DFT results

SG4 predicts that the (100) surface of AuAg5Zn6 (C2/m) (20.3 Å film) has a density of states within about 0.2 eV of the Fermi level of 0.291 states/eV per atom.